Computed values

AgBC4P4 (No. 215) by AM05 => mean electron mass 1.90 electron masses
CaMgC3 (No. 31) by r²SCAN => mean electron mass 0.57 electron masses
LiSn2I5 (No. 5) by LDA => mean electron mass 0.18 electron masses
Bi2TlO4F (No. 12) by PBEsol => mean electron mass 0.55 electron masses